[PBEsol+D3(BJ)] Sn₂S₃Se in Imm2, neutral vacant Sn site (next to 5 S and 1 Se), vs. pure elements, 24 atoms/cell (remark: doubtful: it includes the strain energy of another functional's geometry): formation energy = 3.5 eV
[PBE] Al2PAs in P3m1, neutral As vacancy (site 2 of 2), 32-atom cell, from the pure elements (remark: doubtful): formation energy = 3.8 eV
[MACE-MPA-0 (machine-learned potential)] AuCu₂Sn₃ in P1̄, neutral interstitial N, vs. pure elements, 24 atoms/cell: formation energy = 1.9 eV
[PBEsol] MgB₂Si₂ in P2₁/c, neutral Si-on-Mg antisite defect, vs. pure elements, 30 atoms/cell: formation energy = 0.7 eV